DFT results

When BrMg2O4V (Pbcm, no. 57) is calculated with DFT (r2SCAN), the magnetic moment per atom is 0.0 Bohr magnetons per atom. When a (21-30)-oriented surface of Laves phase Cu3Mg2Si is calculated with DFT (r2SCAN), the work function Φ is 4.0 eV.